* tetragonal ordered Hf0.5Zr0.5O2 (P-421m, tetragonal): DFT-PBE formation energy -3.48 eV/atom
* monoclinic ScIn4AlN6 (Cm, monoclinic): PET-MAD-S 1.6 (machine-learned potential) formation energy -0.63 eV/atom
* cubic Sc4MgZnS8 (F-43m, cubic): DFT-PBEsol formation energy -1.72 eV/atom
* Ta3MoO6 (R3): DFT-PBE (remark: doubtful: it includes the strain energy of another functional's geometry) formation energy -2.04 eV/atom
* orthorhombic InCuS (Cmme, orthorhombic): PET-MAD-S 1.6 (machine-learned potential) (remark: doubtful: it relaxed to a cell whose proportions differ from the given one's by over 8%) formation energy -0.11 eV/atom
* MgLaYO4 (I4mm): DFT-PBE formation energy -3.14 eV/atom
* ordered WSe1.5Te0.5, nanosheet: PET-OMAD-S (machine-learned potential) formation energy -0.43 eV/atom
* NbFeSb half-Heusler: MACE-MPA-0+D3(BJ) (machine-learned potential) formation energy -0.41 eV/atom
* Lu6Co2Al (Immm): DFT-PBE formation energy -0.30 eV/atom
* In4P3As (Pmm2): DFT (LDA) formation energy -0.21 eV/atom
* orthorhombic Sr3HfSn2O9 (Cmmm, orthorhombic): SevenNet-0 (machine-learned potential) formation energy -2.63 eV/atom
* monoclinic Ti2GaSeS2 (C2, monoclinic): DFT-PBE (remark: doubtful: it includes the strain energy of another functional's geometry) formation energy -0.78 eV/atom